Computed values

We ran rev-vdW-DF2 on CBrCl3 (space group R3m) and found that its calculated band gap is 2.95 eV.
When B2 YRh (space group Pm-3m) is calculated with r²SCAN, the magnetization M is 0.00 μB/atom.
We ran r²SCAN with spin-orbit coupling on La4Bi2O6(SO4)Se2 (space group Pc) and found that its r2SCAN Rashba coefficient α_R at the CBM is 2.35 eV Å, its fraction of the CBM spin texture along a single axis (r2SCAN) is 100 %, its overall weight of one spin axis in the CB-edge spin texture with the r2SCAN meta-GGA is 100 % and its valley splitting at the valence band maximum (r2SCAN) is 0.000 meV.
We ran r²SCAN on Sr2AgAuGe2 (space group P-6m2) and found that its density ρ is 6.74 g/cm³, its E_hull (compound itself excluded from the hull) is 36 meV/atom, its cohesive energy per atom is 3.54 eV per atom and its N(E_F) is 0.59 per eV per atom.
When SrPdTl2 (space group Cmcm) is calculated with r²SCAN+rVV10, from the optical spectrum, the intraband plasma frequency is 4.51 eV.
We ran r²SCANh on Cd2TlAsTe (space group P3m1) and found that its magnetization M is 0.00 μB/atom.
When SrAsBr (space group P4mm) is calculated with r²SCAN+rVV10, the magnetization M is 0.00 μB/atom.
We ran r²SCAN on laurionite-type Pb(OH)Br and found that its magnetization M is 0.00 μB/atom.
When Y2(CO3)3 (space group Cm) is calculated with HSE06, the magnetization M is 0.00 μB/atom.
When RbScO2 (space group I-42d) is calculated with HSE06, the calculated smallest direct gap is 4.99 eV and the density ρ is 3.51 g/cm³.
We ran r²SCAN+rVV10 on NaScO2 (space group Fd-3m) and found that its formation enthalpy is -3.15 eV per atom.
We ran r²SCAN on Ca4Mg3Hg (space group Im-3m) and found that its width of the hyperbolic energy window is 0.00 eV, its chroma √(a*² + b*²) is 6, its L* value is 82, its color coordinate a* is -6, its b* is -1 and its smallest principal value of ħω_p is 5.27 eV.